Computed values

| Compound | Space group | System | Theory | Result |
|---|---|---|---|---|
| ordered GaP0.2As0.8 | I-4, #82 | - | PET-OMat-S (machine-learned potential) | elastic modulus C44 51.22 GPa; Poisson's ratio (Hill) 0.237; theoretical Vickers hardness (Hv, empirical model) 6.071 GPa; vL (polycrystal) 4.896 km s⁻¹; speed of sound (shear waves, polycrystal) 2.875 km s⁻¹; Debye temperature from elastic constants 332.7 K |
| CsLu2CAs | P4mm, #99 | - | PET-OMat-S (machine-learned potential) | elastic modulus C44 5.88 GPa; Poisson's ratio (Hill) 0.286; vL (polycrystal) 2.898 km s⁻¹; speed of sound (shear waves, polycrystal) 1.585 km s⁻¹; Debye temperature from elastic constants 164.5 K |
| ordered Cs0.5Na0.5O4I | R-3m, #166 | - | SevenNet-l3i5+D3(BJ) (machine-learned potential) | elastic modulus C44 3.80 GPa; Poisson's ratio (Hill) 0.304; vL (polycrystal) 2.455 km s⁻¹; speed of sound (shear waves, polycrystal) 1.302 km s⁻¹; Debye temperature from elastic constants 163.6 K |
| Bh CoPt | - | - | EAM (force field) | elastic modulus C44 58.27 GPa |
| B2 TiRu | - | - | GGA-PBE | elastic modulus C44 86.60 GPa; Poisson's ratio (Hill) 0.287; vL (polycrystal) 6.530 km s⁻¹; speed of sound (shear waves, polycrystal) 3.569 km s⁻¹; Debye temperature from elastic constants 484.9 K |
| K6MnO4 | P6_3mc, #186 | - | PET-OMat-S (machine-learned potential) | elastic modulus C44 14.30 GPa; Poisson's ratio (Hill) 0.277; vL (polycrystal) 4.387 km s⁻¹; speed of sound (shear waves, polycrystal) 2.437 km s⁻¹; Debye temperature from elastic constants 298.3 K |
| ZrSSe | P3m1, #156 | lattice parameters set to SnSSe values | MACE-MPA-0+D3(BJ) (machine-learned potential) | elastic modulus C44 7.52 GPa |
| In2AlSb2As | P3m1, #156 | - | PET-OMat-S (machine-learned potential) | elastic modulus C44 19.47 GPa; Poisson's ratio (Hill) 0.288; theoretical Vickers hardness (Hv, empirical model) 3.281 GPa; vL (polycrystal) 3.830 km s⁻¹; speed of sound (shear waves, polycrystal) 2.090 km s⁻¹; Debye temperature from elastic constants 218.6 K |
| ordered Sn0.5Si0.5O2 | I-4m2, #119 | - | rigid-ion Morse (force field) | elastic modulus C44 10.93 GPa; Poisson's ratio (Hill) 0.411 |
| AgAlTe2 | I-42d, #122 | - | PET-OMAD-S (machine-learned potential) | elastic modulus C44 22.32 GPa; Poisson's ratio (Hill) 0.345; vL (polycrystal) 3.583 km s⁻¹; speed of sound (shear waves, polycrystal) 1.741 km s⁻¹; Debye temperature from elastic constants 187.4 K |
| CsCl-type MgSc | - | - | GGA-PBE | elastic modulus C44 57.79 GPa; Poisson's ratio (Hill) 0.249 |
| Zn5HgTe6 | P3m1, #156 | - | MACE-MPA-0 (machine-learned potential) | elastic modulus C44 16.66 GPa |
| TaW | Pm-3m | - | GGA-PBE | elastic modulus C44 72.41 GPa; Poisson's ratio (Hill) 0.357; vL (polycrystal) 4.434 km s⁻¹; speed of sound (shear waves, polycrystal) 2.088 km s⁻¹; Debye temperature from elastic constants 271.9 K |
| GaBN2 | P3m1, #156 | - | PET-OMAD-S (machine-learned potential) | elastic modulus C44 130.2 GPa; Poisson's ratio (Hill) 0.274; theoretical Vickers hardness (Hv, empirical model) 19.36 GPa; vL (polycrystal) 8.860 km s⁻¹; speed of sound (shear waves, polycrystal) 4.942 km s⁻¹; Debye temperature from elastic constants 800.0 K |
| AlGaP2 | P-4m2 | - | SevenNet-l3i5 (machine-learned potential) | elastic modulus C44 54.24 GPa; Poisson's ratio (Hill) 0.283; theoretical Vickers hardness (Hv, empirical model) 6.138 GPa; vL (polycrystal) 6.505 km s⁻¹; speed of sound (shear waves, polycrystal) 3.581 km s⁻¹; Debye temperature from elastic constants 432.2 K |
| Mg3Hg3S5Se | P3m1, #156 | - | PET-OMat-S (machine-learned potential) | elastic modulus C44 15.27 GPa; Poisson's ratio (Hill) 0.347; vL (polycrystal) 3.861 km s⁻¹; speed of sound (shear waves, polycrystal) 1.869 km s⁻¹; Debye temperature from elastic constants 212.3 K |